Calculated properties

- BaPb2Zn3O6 (space group C2): PBEsol (remark: doubtful: the cell and its end members may not have kept one structure) energy of mixing from BaZnO2 and PbZnO2 in the P3121 structure -5.521 meV/atom